DFT results

We ran DFT-r2SCAN on LaYFe2CSi2 [Cm] (+2.4% [010] uniaxial strain) and found that its maximum first-shell C–neighbour separation r_max is 1.782 Å and its mean strain normal to the load axis is -0.871 %.
When Ba4BiTe2Br [I4/mmm] is calculated with DFT-HSE06, the formation energy is -1.86 eV/atom.
When wurtz-stannite AgCd2GaS4 is calculated with DD-RSH-CAM, the calculated Eg^dir is 2.633 eV. When AgCd2GaS4 (Pmn21) is measured, the optical gap is 2.15 eV (orthorhombic, 300 K).
When TiSn2TaSe3S5 [Pm] is calculated with rev-vdW-DF2, the formation energy is -0.77 eV/atom.